Computed values

Calculations on GaBAsSb [P3m1] with GGA-PBE yield a density of states N(E) averaged over approximately EF ± 0.4 eV of 0.104 states/eV per atom, a GH of 43.24 GPa, an isotropic Young's modulus in the Voigt–Reuss–Hill (VRH) scheme of 107.3 GPa, a C11 of 121.7 GPa, a C12 of 38.75 GPa and a C13 of 33.64 GPa.
With GGA-PBE, we obtain for Co9Mg5P7 [P-6] (remark: doubtful: the cell isn't fully relaxed) a density of states N(E) averaged over approximately EF ± 0.4 eV of 0.680 states/eV per atom.